Calculated properties

Within DFT-LDA, PtCuAl2 (Cmme) is found to have a density of states within about 0.2 eV of the Fermi level of 0.207 states/eV per atom.
SrCo2Ge2 (I4/mmm) (on the lattice of SrRu2Ge2) was studied in DFT (PBEsol), where its resistivity times mean free path, ρλ (mean over directions) equals 14.16 10⁻¹⁶ Ω m², its resistivity times mean free path, ρλ (in the basal plane) equals 13.55 10⁻¹⁶ Ω m² and its resistivity times mean free path, ρλ (along c) equals 15.57 10⁻¹⁶ Ω m².